Calculated properties

cubic HfP2O7 in Pa-3, no. 205; r2SCAN shifted to the HSE06 gap; refractive index at long wavelengths 1.60; electronic permittivity 2.55; refractive index at 589 nm 1.61; Abbe number 59; onset of direct absorption at 1 per μm 7.49 eV; computed onset above band gap 0.24 eV
rhombohedral BaReCl6 in R-3, no. 148; r2SCAN+rVV10 shifted to the HSE06 gap; refractive index at long wavelengths 1.91; electronic permittivity 3.65; refractive index at 589 nm 1.97; birefringence at long wavelengths 0.009; birefringence at 589 nm 0.013; Abbe number 18
cubic Rb2MnSnCl6 in Fm-3m, no. 225; r2SCAN+U+rVV10 shifted to the HSE06 gap; refractive index at long wavelengths 1.88; electronic permittivity 3.53; refractive index at 589 nm 1.95; Abbe number 16; onset of direct absorption at 1 per μm 3.60 eV; computed onset above band gap 0.26 eV
cotunnite (PbCl2) in Pnma, no. 62; r2SCAN shifted to the HSE06 gap + spin-orbit coupling; refractive index at long wavelengths 2.23; electronic permittivity 4.96; refractive index at 589 nm 2.33; birefringence at long wavelengths 0.031; birefringence at 589 nm 0.035; Abbe number 17; vs experiment: refractive index 2.217 (cotunnite, at 589 nm, natural mineral), electronic permittivity 4.5 (square of refractive index)
monoclinic HgFeCl14 in C2, no. 5; r2SCAN+rVV10 shifted to the HSE06 gap; refractive index at long wavelengths 2.16; electronic permittivity 4.69; refractive index at 589 nm 2.38; birefringence at long wavelengths 0.372; birefringence at 589 nm 0.534; onset of direct absorption at 1 per μm 1.27 eV
tetragonal CaPbCu2F8 in I-4, no. 82; r2SCAN shifted to the HSE06 gap; refractive index at long wavelengths 1.59; electronic permittivity 2.54; refractive index at 589 nm 1.61; birefringence at long wavelengths 0.052; birefringence at 589 nm 0.058; Abbe number 46
monoclinic SrIrF6·2H2O in P21/c, no. 14; r2SCAN shifted to the HSE06 gap; refractive index at long wavelengths 1.56; electronic permittivity 2.42; refractive index at 589 nm 1.59; birefringence at long wavelengths 0.033; birefringence at 589 nm 0.056; onset of direct absorption at 1 per μm 2.28 eV
monoclinic TaSe2 in Pm, no. 6; r2SCAN+rVV10 shifted to the HSE06 gap; refractive index at long wavelengths 4.65; electronic permittivity 21.6; refractive index at 589 nm 2.92; birefringence at long wavelengths 2.032; birefringence at 589 nm 0.402; onset of direct absorption at 1 per μm 0.59 eV
MgZn4Se5 in P3m1; r2SCAN shifted to the HSE06 gap; refractive index at long wavelengths 2.38; electronic permittivity 5.64; refractive index at 589 nm 2.52; birefringence at long wavelengths 0.006; birefringence at 589 nm 0.001; onset of direct absorption at 1 per μm 2.58 eV
orthorhombic TeF4 in P212121, no. 19; r2SCAN+rVV10 shifted to the HSE06 gap; refractive index at long wavelengths 1.68; electronic permittivity 2.82; refractive index at 589 nm 1.70; birefringence at long wavelengths 0.086; birefringence at 589 nm 0.095; Abbe number 38
triclinic C24H31KN4O16 in P-1, no. 2; r2SCAN+rVV10 shifted to the HSE06 gap; refractive index at long wavelengths 1.74; electronic permittivity 3.03; refractive index at 589 nm 1.82; birefringence at long wavelengths 0.398; birefringence at 589 nm 0.519; Abbe number 10
monoclinic Bi2GeO5 in C2/c, no. 15; r2SCAN shifted to the HSE06 gap; refractive index at long wavelengths 2.15; electronic permittivity 4.61; refractive index at 589 nm 2.22; birefringence at long wavelengths 0.034; birefringence at 589 nm 0.044; Abbe number 21